## orthorhombic strontium dioxide (SrO2) (Cmcm)
PBEsol results
lattice parameter a: 5.144 angstrom
cell parameter along the b axis: 8.202 angstrom
unit-cell edge length c: 4.873 angstrom
density: 3.865 g/cc
avg. NN distance rNN: 1.825 angstrom
measured: SrO2 (tetragonal, I4/mmm): density 4.78 g/cm³ (298 K)

## Cu2GaAlSe4 (I-4)
HSE06 results
lattice parameter a: 5.644 angstrom
unit-cell edge length c: 11.07 angstrom
density: 5.080 g/cc
avg. NN distance rNN: 2.417 angstrom
minimum first-shell coordination distance d_min of Se: 2.405 angstrom
distance from Se to its farthest first-shell neighbor: 2.442 angstrom

## In3P2As (Pmm2)
r²SCAN results
lattice parameter a: 4.225 angstrom
cell parameter along the b axis: 12.68 angstrom
unit-cell edge length c: 5.966 angstrom
density: 5.002 g/cc
avg. NN distance rNN: 2.573 angstrom

## cubic Ti2MoAl intermetallic (Fm-3m)
r²SCAN results
lattice parameter a: 6.334 angstrom
density: 5.715 g/cc
avg. NN distance rNN: 2.743 angstrom

## orthorhombic Ti3N2O3 (Cmcm)
PBEsol results
lattice parameter a: 3.808 angstrom
cell parameter along the b axis: 9.696 angstrom
unit-cell edge length c: 9.779 angstrom
density: 4.040 g/cc
avg. NN distance rNN: 1.951 angstrom

## bcc elemental lithium
r²SCAN results
lattice parameter a: 3.477 angstrom
density: 0.548 g/cc
avg. NN distance rNN: 3.011 angstrom
minimum first-shell coordination distance d_min of Li: 3.011 angstrom
distance from Li to its farthest first-shell neighbor: 3.011 angstrom
measured: a = 3.509 Å (bcc, 293 K), density 0.53 g/cm³ (bcc, 293 K)

## cubic zinc monosulfide, -1% (111) biaxial strain
r²SCAN results
lattice parameter a: 5.362 angstrom
density: 4.198 g/cc
avg. NN distance rNN: 2.320 angstrom
minimum first-shell coordination distance d_min of S: 2.320 angstrom
distance from S to its farthest first-shell neighbor: 2.328 angstrom
ε⊥ (normal to the (111) plane): 0.629 %
measured: unstrained ZnS (sphalerite, F-43m): a = 5.409 Å (298 K); unstrained ZnS (β (cubic), F-43m): density 4.1 g/cm³ (theoretical density)

## chalcopyrite magnesium silicon nitride, uniaxial strain ∥ [110]: +4.5%
r²SCAN results
lattice parameter a: 4.707 angstrom
unit-cell edge length c: 7.681 angstrom
density: 3.140 g/cc
avg. NN distance rNN: 1.839 angstrom
minimum first-shell coordination distance d_min of Si: 1.749 angstrom
distance from Si to its farthest first-shell neighbor: 1.757 angstrom
measured: unstrained MgSiN2 (Pna21): density 3140 kg/m³ (ceramic, 300 K)

## Bi12SnO20 (I23), -1.2% uniaxial strain along [111]
r²SCAN results
lattice parameter a: 10.25 angstrom
density: 9.100 g/cc
avg. NN distance rNN: 2.077 angstrom
minimum first-shell coordination distance d_min of O: 1.962 angstrom
distance from O to its farthest first-shell neighbor: 2.240 angstrom
mean lateral strain ε_lat: 0.385 %

## KCd2InSe4 (I-42m), +2% biaxial strain in the (001) plane
r²SCAN results
lattice parameter a: 7.038 angstrom
unit-cell edge length c: 9.780 angstrom
density: 4.763 g/cc
avg. NN distance rNN: 2.684 angstrom
minimum first-shell coordination distance d_min of In: 2.577 angstrom
distance from In to its farthest first-shell neighbor: 2.577 angstrom

## Ba2CuAuO4 (P4/mmm)
r²SCAN results
lattice parameter a: 3.826 angstrom
unit-cell edge length c: 9.214 angstrom
density: 7.376 g/cc
avg. NN distance rNN: 2.147 angstrom

## tetragonal CsSrH2F (P4/mmm), at a pressure of 1 GPa
r²SCAN results
lattice parameter a: 4.772 angstrom
unit-cell edge length c: 4.739 angstrom
density: 3.717 g/cc
avg. NN distance rNN: 2.575 angstrom
minimum first-shell coordination distance d_min of H: 2.386 angstrom
distance from H to its farthest first-shell neighbor: 2.386 angstrom